Calculated properties

C14H26Cu2N4O10 (P-1) by HSE => computed band gap 3.43 eV
Fr2Cu2F7 (C2/m) by r²SCAN shifted to the HSE06 gap => refractive index extrapolated to infinite wavelength 2.23, high-frequency relative permittivity 4.96, birefringence Δn at long wavelengths 1.449, birefringence at 589 nm 1.555, optical absorption edge at 1 μm⁻¹ (direct transitions only) 1.05 eV, computed absorption edge offset above Eg 0.06 eV
PdNiHf (Amm2) by r²SCAN => average Bader volume per Hf atom 13.0 Å^3, average Bader volume per Ni atom 14.6 Å^3, average Bader volume per Pd atom 18.5 Å^3
LaAg5Al2 (Immm) by r²SCAN => imaginary part of the interband dielectric function at 0.5 eV 91, imaginary part of the interband dielectric function at 0.75 eV 63, imaginary part of the interband dielectric function at 1 eV 38, imaginary part of the interband dielectric function at 1.25 eV 29, imaginary part of the interband dielectric function at 1.5 eV 21, imaginary part of the interband dielectric function at 2 eV 10